DFT results

tetragonal lead titanate in P4mm, [110], [001] shear strain component = +1.5%
functional: PBEsol
remark: doubtful: it relaxed to a cell whose proportions differ from the given one's by over 8%
lowest zone-center optical phonon frequency (negative if imaginary): 93.82 cm^-1